Simulation summary

Calculations on SrBi$_2$HfO$_6$ (R3) with r²SCAN yield an electron band mass of 1.04 m_0.
With DFT-LDA, we obtain for Ba$_2$GaO$_3$Br (P4/nmm) an electron band mass of 0.33 m_0.
Calculations on PbSbAsO6 (P312) (on the lattice of BaSbAsO6) with HSE yield an electron band mass of 0.34 m_0.
Calculations on TlNbO4 (P2/c) (on the lattice of InNbO4) with HSE yield an electron band mass of 0.81 m_0.
With GGA-PBEsol, we obtain for Zn$_2$Ga$_3$AlO$_8$ (R$\bar{3}$m) an electron band mass of 0.26 m_0.
With r²SCAN, we obtain for Li$_2$GeO$_3$ (Imm2) an electron band mass of 0.48 m_0.
With r²SCAN, we obtain for a sheet of Hg6TeS3Se2 an electron band mass of 0.24 m_0.
With HSE, we obtain for YAuOS (Cmme) ((001)-plane biaxial strain: +2%) (remark: doubtful) an electron band mass of 0.64 m_0.
Calculations on Zn$_2$In$_2$S$_2$Se$_3$ (P$\bar{3}$m1) with HSE06+D3(BJ) yield an electron band mass of 0.14 m_0.
Calculations on Ba$_3$VN$_3$ (Cmcm) with AK13 yield an electron band mass of 0.73 m_0.
Calculations on Ba$_2$ZnO$_3$ (P$\bar{3}$m1) with HSE yield an electron band mass of 0.37 m_0.
Calculations on Na2ZnBr4 (Cmmm) (+2% biaxial strain in the (001) plane) with r²SCAN yield an electron band mass of 0.41 m_0.
Calculations on C$_{10}$H$_6$I$_6$N$_2$O$_2$ (P$\bar{1}$) with rVV10 (remark: doubtful) yield an electron band mass of 3.57 m_0.
With DFT-LDA, we obtain for K$_3$TaSe$_3$Te (Cmc2$_1$) an electron band mass of 0.98 m_0.
Calculations on YHCl$_2$ (P6$_3$/mmc) (uniaxially strained by +1% along [1$\bar{1}$00]) with r²SCAN+D3(BJ) yield an electron band mass of 1.66 m_0.
Calculations on AlPGeS (P3m1) with LDA (VWN) yield an electron band mass of 0.51 m_0.
Calculations on Sc$_2$InGaO$_6$ (R3) (uniaxially strained by +1.5% along [11$\bar{2}$0]) with GGA-PBEsol yield an electron band mass of 0.42 m_0.
With WC, we obtain for ZrSiC$_2$ (P6$_3$mc) an electron band mass of 0.46 m_0.
Calculations on CSe2 (Pa-3) with HSE yield an electron band mass of 1.63 m_0.
With DFT-LDA, we obtain for CO$_2$-I (uniaxially strained by +3% along [110]) an electron band mass of 1.59 m_0.
Calculations on InGaS$_3$ (P6$_1$) (+2% biaxial strain in (0001), no Poisson relaxation) with GGA-PBEsol yield an electron band mass of 0.22 m_0.
Calculations on CdZrSi$_2$O$_7$ (C2) (uniaxially strained by -4.5% along [100]) with GGA-PBEsol yield an electron band mass of 0.53 m_0.
With AM05, we obtain for tetragonal tungsten bronze K$_2$LaNb$_5$O$_{15}$ (P4/mbm) (-3.6% biaxial strain in (001), no Poisson relaxation) an electron band mass of 0.67 m_0.
With r²SCAN, we obtain for X2-Y$_2$SiO$_5$ (C2/c) (+1.5% biaxial strain in (010), no Poisson relaxation) an electron band mass of 0.58 m_0.